r²SCAN run on W2Rh3Ir3 (Amm2) finished: elastic constant (C11) = 643 GPa, elastic constant (C12) = 221 GPa, elastic constant (C13) = 222 GPa, elastic constant (C22) = 601 GPa, elastic constant (C23) = 206 GPa, elastic constant (C33) = 593 GPa
r²SCAN+rVV10 run on K2NpGeSe4 (P2/m) finished: net magnetic moment = 0.00 μB/atom
r²SCAN run on HoPt₃ (Pm-3m) finished: interband ε2 (3 eV) = 19, interband ε2 (5 eV) = 12
r²SCAN+rVV10 run on Ba₂RhPd₃Bi₄ (P-4m2) finished: density = 9.87 g/cm³
r²SCAN run on YbGa2Ge3 (Cmc21) finished: states at the Fermi level = 0.18 per eV per atom
r²SCAN+rVV10 run on CsInCl₂ (C2/m) finished: distance to the next valence band = 0.44 eV
r²SCAN+SOC run on RbSrNbS₄ (P2₁/m) finished: valence spin splitting = 0.00 meV, valence spin splitting coefficient α = 0.00 eV Å, conduction spin splitting = 0.00 meV, conduction spin splitting coefficient α = 0.00 eV Å
r²SCAN run on Nb₂V₅Mo₅ (C2/m) finished: elastic constant (C44) = 101 GPa, elastic constant (C55) = 59.8 GPa, elastic constant (C66) = 56.6 GPa, elastic constant (C15) = -35.0 GPa, elastic constant (C25) = 20.5 GPa, elastic constant (C35) = 17.1 GPa
r²SCAN run on YCo₂ (P6/mmm) finished: permittivity at 633 nm (ε1) = 12, permittivity at 633 nm (ε2) = 28
r²SCAN+rVV10 run on Hg₃PaSe₂F₆ (C2/m) finished: hole density of states mass = 8.1 m_e, effective density of valence states at 300 K = 5.8e+20 per cm³, distance to the next valence band of its spin = 1.42 eV
r²SCAN run on InRhTeO₆ (P-31c) finished: distance to the next valence band = 0.00 eV
HSE run on LiAgCo₂F₈ (Cmmm) finished: calculated least direct gap = 0.90 eV